{"formula": "BeZr3P2", "sg": "No. 62", "xc": "r2SCAN meta-GGA", "compression modulus [GPa]": 154}
{"formula": "VBaO3", "sg": "No. 1", "xc": "r2SCAN+U", "E_f [eV per atom]": -2.9}
{"formula": "SrIrO4", "sg": "C2/c", "xc": "r2SCAN meta-GGA", "atomic volume [Å³/atom]": 15}
{"formula": "Sn3BaO4", "sg": "No. 190", "xc": "r2SCAN meta-GGA", "density ρ [g/cm3]": 5.92, "energy relative to the most stable decomposition products [meV per atom]": 29, "energy of cohesion [eV per atom]": 4.72}
{"formula": "Ag2SiO3", "sg": "P212121", "xc": "HISS", "calculated bandgap energy E_g from HISS [eV]": 2.80, "calculated smallest vertical gap relative to the band gap E_g, both from HISS [eV]": 0.00}
{"formula": "coesite (SiO2)", "case": "(001) surface plane", "xc": "r2SCAN meta-GGA", "remark": "may be polar", "specific surface energy [J m-2]": 2.2, "experiment": "SiO2 (phase not stated): mean surface energy 0.287 J/m²"}
{"formula": "AlGa2InO6", "sg": "No. 15", "xc": "r2SCAN+rVV10", "magnetic moment per atom [μB per atom]": 0.0}
{"formula": "(011)-oriented Mo3W2Si3 surface", "sg": "No. 72", "xc": "r2SCAN meta-GGA", "specific surface energy [J m-2]": 2.4}
{"formula": "HfCuRbS3", "sg": "No. 63", "xc": "r2SCAN meta-GGA", "splitting between the lowest and next conduction bands at the conduction band minimum [eV]": 0.14, "minimum splitting between the top two valence bands near the VBM [eV]": 0.31, "lowest hole effective mass in any crystal direction [m_0]": 0.33, "highest hole effective mass in any crystal direction [m_0]": 31.01, "magnitude of the exchange splitting of the valence band edge [eV]": 0.00, "energy separation between the highest and second-highest valence bands at the VBM k-point [eV]": 0.37}
{"formula": "GaAuMg2", "sg": "No. 225", "xc": "r2SCAN meta-GGA", "magnetic moment per atom [μB per atom]": 0.0}
{"formula": "V5CAs3", "sg": "No. 193", "xc": "r2SCAN meta-GGA", "modulus of rigidity (G) [GPa]": 81, "modulus of elasticity in tension [GPa]": 207}
{"formula": "Bi3In5O12", "sg": "Ia-3d", "xc": "r2SCAN meta-GGA", "E_f [eV per atom]": -1.5}
{"formula": "TiC2O6", "sg": "No. 14", "xc": "r2SCAN meta-GGA", "position of the hole polaron level relative to the valence band edge [eV]": 2.13, "STH binding energy [eV]": 0.83}
{"formula": "L12 CuPt3", "case": "H interstitial", "xc": "r2SCAN meta-GGA", "binding energy of an extra hydrogen atom to the host lattice [eV]": -0.51, "lattice volume expansion due to a single hydrogen interstitial [Å^3]": 4.1, "ΔM_tot of the cell on adding one H atom [Bohr magnetons]": 0.00}
{"formula": "Ti5Si3C", "sg": "No. 193", "xc": "GGA-PBEsol", "atomic volume [Å³/atom]": 13}
{"formula": "SnMgN2", "sg": "No. 33", "xc": "the study of doping limits (r2SCAN, against HSE06's band edges)", "n-type doping limit below the conduction band minimum [eV]": -0.55, "p-type Fermi level limit above E_v [eV]": 1.16}
{"formula": "GdNa2KI6", "sg": "No. 146", "xc": "r2SCAN+rVV10", "E_f [eV per atom]": -1.5}
{"formula": "PdCd7Hg8O16", "sg": "No. 12", "xc": "HSE06 hybrid DFT", "magnetic moment per atom [μB per atom]": 0.1}
{"formula": "SnTi3O8", "sg": "No. 65", "xc": "r2SCAN+rVV10", "compression modulus [GPa]": 233}
{"formula": "(130)-oriented CuYBaTe3 surface", "sg": "No. 63", "xc": "the study of adsorption in HSE06 (starting from r2SCAN's structures)", "HSE06 ΔE_ads(H) [eV]": 1.28}
{"formula": "BaLa8CoSi6O26", "sg": "P3", "case": "interstitial Cl", "xc": "r2SCAN+U", "remark": "with the framework broken", "binding energy of an extra chlorine atom to the host lattice [eV]": -0.74}
{"formula": "Ga2Ni6La3", "sg": "No. 229", "xc": "r2SCAN meta-GGA", "atomic volume [Å³/atom]": 17}
{"formula": "V2Mg3O8", "sg": "No. 64", "xc": "DD-RSH-CAM", "calculated E_g [eV]": 6.9, "experiment": "optical gap 3.85 eV (fundamental absorption boundary, optical absorption)"}
{"formula": "W3O8", "sg": "No. 65", "case": "neutral vacancy on the O sublattice", "xc": "r2SCAN meta-GGA", "change in net magnetic moment per vacancy [Bohr magnetons]": 0.22}